Calculated properties

Formula	System	Functional	Remark	Average bond length d_avg in cation layer 1 from the surface (mean of both sides of the slab) [angstrom]	Average bond length d_avg in cation layer 2 from the surface (mean of both sides of the slab) [angstrom]	Average bond length d_avg in cation layer 3 from the surface (mean of both sides of the slab) [angstrom]	Average bond length d_avg in cation layer 4 from the surface (mean of both sides of the slab) [angstrom]	Average bond length d_avg in cation layer 5 from the surface (mean of both sides of the slab) [angstrom]	Average bond length d_avg in cation layer 6 from the surface (mean of both sides of the slab) [angstrom]
unsupported 12-cation-layer HfO2 (110) slab cleaved from the monoclinic P21/c phase	clean surface	r2SCAN+rVV10	not checked against measurements	2.063	2.122	2.117	2.124	2.124	2.125